Within GGA-PBE, a (110)-oriented surface of TiMoCoAu (P4mm, tetragonal) (9.0-Å-thick slab) is found to have a vacuum work function of 4.53 eV.